| compound | symmetry | system | theory | remark | classical capture barrier from the configuration-coordinate curves (hole capture at charge +1) [eV] | Marcus capture barrier (hole capture at charge +1) [eV] |
|---|---|---|---|---|---|---|
| monoclinic hafnia | P21/c | Au_i center, μ_tot(q = +2) = 1 μB, μ_tot(q = +1) = 0 μB | DFT (r2SCAN) | one charge is never the lowest (negative U); one vibration describes it poorly; the host also self-traps holes; such barriers missed their lab check, and real ones can be far lower | 0.01 | 0.01 |